We ran DFT-LDA on MnCo2Sn (No. 225) and found that its density of states within about 0.4 eV of the Fermi level is 0.542 states/eV per atom, its spin polarisation near the Fermi level is 29.15 % and its largest spin moment on one atom is 3.055 μB. Measurements on it find an ordered moment of 4 μB (L2_1, for Mn).

We ran rev-vdW-DF2 on Pd5SnSe (No. 123) and found that its density of states within about 0.4 eV of the Fermi level is 0.574 states/eV per atom.

We ran GGA-PBEsol on V_Al× in Y3IrNi2Al3 (No. 157) (27 atoms per supercell) and found that its density of states within about 0.4 eV of the Fermi level is 0.749 states/eV per atom.

When Sr2PdAg3Ga4 (No. 115) is calculated with GGA-PBEsol, the density of states within about 0.4 eV of the Fermi level is 0.495 states/eV per atom.

When Y_Nb in Cr3Si-type Nb3Pt (on 1 of 24 sublattice sites) is calculated with HSE, the density of states within about 0.4 eV of the Fermi level is 0.734 states/eV per atom.

When V_Ge× (site 2 of 4) in Y3Fe2Ge7 (No. 10) (24 atoms per supercell) is calculated with r²SCAN, the density of states within about 0.4 eV of the Fermi level is 0.561 states/eV per atom, the spin polarisation near the Fermi level is -23.54 %, the net spin moment of the cell is 6.853 μB and the largest spin moment on one atom is 2.090 μB.

We ran TM on Mo_Ti in Ti2Pt9In (No. 123) (on 1 of 4 sublattice sites) and found that its density of states within about 0.4 eV of the Fermi level is 0.530 states/eV per atom, its spin polarisation near the Fermi level is 6.95 %, its net spin moment of the cell is 0.655 μB and its largest spin moment on one atom is 0.468 μB.

We ran r²SCAN on Hf5ZrFe2 (No. 8) (remark: doubtful: the cells may differ in a second way, such as a distortion that only some of them made, so their differences needn't come from the stated change) and found that its density of states within about 0.4 eV of the Fermi level is 0.996 states/eV per atom and its energy of mixing from Zr3Fe and Hf3Fe in the Cmcm structure is -2.445 meV/atom.